compound  symmetry  method  theoretical band gap [eV]
Fe₃K  R3̄m  r2SCAN  0.00
K₂CaZr(C₂O₄)₄·8H₂O  I4̄  HSE06  4.90
CaCl₆Zn₂  P3̄1m  r2SCAN  5.03
Ag₂InO₆Sb  P2/m  r²SCAN+rVV10  0.25